Simulation summary

- RbAgSe [No. 129], element: Ag: PBEsol, harmonic PBEsol rms displacement of Ag along one axis at 298 K 0.193 angstrom
- LaYAg<sub>2</sub>Te<sub>4</sub> [No. 164], element: Ag: PBEsol, harmonic PBEsol rms displacement of Ag along one axis at 298 K 0.152 angstrom